Calculated properties

| formula | system | theory | remark | result |
|---|---|---|---|---|
| gaseous TeOCl2 | name: dichlorooxotellurium | ωB97M-V//ωB97X-D3(BJ) | not checked against measurements | first vertical ionization energy 10.58 eV; adiabatic ionization energy (AIE) 10.20 eV; vertical first electron affinity 0.98 eV; anion vertical detachment energy 4.25 eV |
| gaseous SiH2(OMe) | name: dihydrido(methoxo)silicon | r²SCAN-D4//ωB97X-D3(BJ) | not checked against measurements | first vertical ionization energy 8.15 eV; adiabatic ionization energy (AIE) 7.17 eV; vertical first electron affinity 0.44 eV; adiabatic electron affinity 1.16 eV; anion vertical detachment energy 1.83 eV |
| gaseous WO2 | name: tungsten dioxide | ωB97M-V//ωB97X-D3(BJ) | not checked against measurements; spin-contaminated | first vertical ionization energy 8.89 eV; adiabatic ionization energy (AIE) 8.83 eV; vertical first electron affinity 2.00 eV; adiabatic electron affinity 2.18 eV; anion vertical detachment energy 2.40 eV |
| gaseous GeCl3(OiPr) | name: trichloro(isopropoxy)germane | PBE0-D3(BJ)//ωB97X-D3(BJ) | not checked against measurements | first vertical ionization energy 10.41 eV; vertical first electron affinity 0.27 eV; adiabatic electron affinity 1.67 eV; anion vertical detachment energy 3.32 eV |
| gaseous Zn(GeH3)Cl | name: chloro(germyl)zinc | r²SCAN-D4//ωB97X-D3(BJ) | not checked against measurements | first vertical ionization energy 10.25 eV; adiabatic ionization energy (AIE) 9.67 eV; adiabatic electron affinity 0.80 eV; anion vertical detachment energy 1.81 eV |
| gaseous Co(SiH3) | name: (silyl)cobalt | B2GP-PLYP-D3(BJ)//ωB97X-D3(BJ) | not checked against measurements | first vertical ionization energy 8.10 eV; adiabatic ionization energy (AIE) 7.87 eV |
| gaseous AsH2(CF3) | name: (trifluoromethyl)arsine | B2GP-PLYP-D3(BJ)//ωB97X-D3(BJ) | - | first vertical ionization energy 10.87 eV; adiabatic ionization energy (AIE) 10.04 eV |
| gaseous SiCl2(NH3) | name: amminedichlorosilicon | r²SCAN-D4//ωB97X-D3(BJ) | not checked against measurements | first vertical ionization energy 8.31 eV; adiabatic ionization energy (AIE) 7.52 eV; adiabatic electron affinity (anion is a weakly bound complex of fragments) 0.70 eV; anion VDE (anion is a weakly bound complex of fragments) 1.80 eV |
| gaseous ZrCl | name: zirconium monochloride | B2GP-PLYP-D3(BJ)//ωB97X-D3(BJ) | a ground state's spin is unsure | first vertical ionization energy 6.58 eV |
| gaseous ZnH(NEt2) | name: (diethylamido)hydridozinc | B2GP-PLYP-D3(BJ)//ωB97X-D3(BJ) | not checked against measurements | first vertical ionization energy 7.58 eV; adiabatic ionization energy (AIE) 7.38 eV |
| gaseous BCl(NH2) | name: amidochloroboron | PBE0-D3(BJ)//ωB97X-D3(BJ) | not checked against measurements | first vertical ionization energy 8.45 eV; adiabatic ionization energy (AIE) 6.92 eV; vertical first electron affinity 0.13 eV; adiabatic electron affinity 0.50 eV; anion vertical detachment energy 1.12 eV |
| gaseous GeH(vinyl) | name: hydrido(vinyl)germanium | PBE0-D3(BJ)//ωB97X-D3(BJ) | not checked against measurements | first vertical ionization energy 8.66 eV; adiabatic IP (cation undergoes rearrangement) 7.17 eV; vertical first electron affinity 0.96 eV; adiabatic electron affinity 1.06 eV; anion vertical detachment energy 1.07 eV |
| gaseous GeHEt3 | name: triethylgermane | r²SCAN-D4//ωB97X-D3(BJ) | not checked against measurements | first vertical ionization energy 9.08 eV; adiabatic ionization energy (AIE) 8.35 eV |
| gaseous InMe(NCO) | name: (isocyanato)(methyl)indium | CCSD(T)//ωB97X-D3(BJ) | not checked against measurements | first vertical ionization energy 7.95 eV; adiabatic ionization energy (AIE) 6.99 eV; vertical first electron affinity 1.87 eV; adiabatic electron affinity 2.32 eV; anion vertical detachment energy 2.60 eV |
| gaseous BCl(NMe3) | name: chloro(trimethylamine)boron | PBE0-D3(BJ)//ωB97X-D3(BJ) | not checked against measurements | first vertical ionization energy 6.54 eV; adiabatic ionization energy (AIE) 5.78 eV |
| gaseous Y(MeCp) | name: (methylcyclopentadienyl)yttrium | CCSD(T)//ωB97X-D3(BJ) | not checked against measurements; a ground state's spin is unsure | first vertical ionization energy 5.66 eV; adiabatic ionization energy (AIE) 5.62 eV; vertical first electron affinity 0.30 eV; adiabatic electron affinity 0.38 eV |
| gaseous BFCl2 | name: dichlorofluoroborane | PBE0-D3(BJ)//ωB97X-D3(BJ) | - | first vertical ionization energy 11.85 eV; adiabatic ionization energy (AIE) 11.54 eV |
| gaseous WCl4Br | name: bromotetrachlorotungsten | PBE0-D3(BJ)//ωB97X-D3(BJ) | not checked against measurements | first vertical ionization energy 8.58 eV; adiabatic ionization energy (AIE) 8.46 eV; vertical first electron affinity 3.08 eV; adiabatic electron affinity 3.35 eV; anion vertical detachment energy 3.55 eV |
| gaseous W(OMe)3 | name: trimethoxotungsten | PBE0-D3(BJ)//ωB97X-D3(BJ) | not checked against measurements | first vertical ionization energy 6.09 eV; adiabatic ionization energy (AIE) 5.40 eV; adiabatic electron affinity 0.29 eV; anion vertical detachment energy 0.46 eV |
| gaseous Pt(CO)2(CNMe) | name: dicarbonyl(methyl isocyanide)platinum | PBE0-D3(BJ)//ωB97X-D3(BJ) | not checked against measurements | first vertical ionization energy 8.27 eV; adiabatic ionization energy (AIE) 7.47 eV; vertical first electron affinity 0.50 eV; adiabatic electron affinity 0.91 eV; anion vertical detachment energy 1.43 eV |
| gaseous ReS2 | name: rhenium disulfide | CCSD(T)//ωB97X-D3(BJ) | not checked against measurements; spin-contaminated | first vertical ionization energy 8.69 eV |
| gaseous LuMe | name: methyllutetium | r²SCAN-D4//ωB97X-D3(BJ) | not checked against measurements | first vertical ionization energy 6.29 eV; adiabatic ionization energy (AIE) 6.28 eV |
| gaseous Ti(OtBu)2 | name: bis(tert-butoxo)titanium | B2GP-PLYP-D3(BJ)//ωB97X-D3(BJ) | not checked against measurements | first vertical ionization energy 6.27 eV; adiabatic ionization energy (AIE) 6.05 eV |
| gaseous MoBr5 | name: molybdenum pentabromide | ωB97M-V//ωB97X-D3(BJ) | not checked against measurements; unsure, as CCSD(T) disagrees | first vertical ionization energy 9.14 eV |
| gaseous AlMeBr | name: bromo(methyl)aluminium | r²SCAN-D4//ωB97X-D3(BJ) | not checked against measurements | first vertical ionization energy 7.82 eV; vertical first electron affinity 1.01 eV; adiabatic electron affinity 1.42 eV; anion vertical detachment energy 1.80 eV |
| gaseous RuH2F2 | name: difluorodihydridoruthenium | ωB97M-V//ωB97X-D3(BJ) | not checked against measurements | first vertical ionization energy 10.94 eV; adiabatic IP (cation undergoes rearrangement) 9.01 eV; vertical first electron affinity 1.55 eV; adiabatic electron affinity 2.09 eV; anion vertical detachment energy 2.58 eV |
| gaseous Zn(acac)2 | name: bis(acetylacetonato)zinc | r²SCAN-D4//ωB97X-D3(BJ) | not checked against measurements | first vertical ionization energy 7.78 eV; adiabatic ionization energy (AIE) 7.79 eV; adiabatic electron affinity 0.28 eV; anion vertical detachment energy 0.57 eV |
| gaseous BiPh | name: phenylbismuth | CCSD(T)//ωB97X-D3(BJ) | not checked against measurements | first vertical ionization energy 7.29 eV; adiabatic ionization energy (AIE) 7.30 eV; vertical first electron affinity 1.21 eV; adiabatic electron affinity 1.33 eV; anion vertical detachment energy 1.28 eV |
| gaseous CrO2Cl2 | name: dichlorodioxochromium | r²SCAN-D4//ωB97X-D3(BJ) | not checked against measurements; the double hybrid and the other functionals disagree | first vertical ionization energy 11.73 eV; adiabatic IP (cation undergoes rearrangement) 11.72 eV; vertical first electron affinity 2.95 eV; adiabatic electron affinity 3.53 eV; anion vertical detachment energy 3.80 eV |
| gaseous MoFCl3 | name: trichlorofluoromolybdenum | ωB97M-V//ωB97X-D3(BJ) | not checked against measurements | first vertical ionization energy 9.34 eV; adiabatic ionization energy (AIE) 9.11 eV; vertical first electron affinity 1.90 eV; adiabatic electron affinity 2.77 eV; anion vertical detachment energy 3.71 eV |
| gaseous La(OH)3 | name: trihydroxolanthanum | ωB97M-V//ωB97X-D3(BJ) | not checked against measurements | first vertical ionization energy 10.34 eV; adiabatic ionization energy (AIE) 9.18 eV; vertical first electron affinity 0.07 eV; adiabatic electron affinity 0.17 eV; anion vertical detachment energy 0.32 eV |
| gaseous InH2(iPr) | name: dihydrido(isopropyl)indium | CCSD(T)//ωB97X-D3(BJ) | not checked against measurements | first vertical ionization energy 8.91 eV; adiabatic ionization energy (AIE) 7.89 eV; vertical first electron affinity 0.23 eV; adiabatic electron affinity 0.55 eV; anion vertical detachment energy 1.16 eV |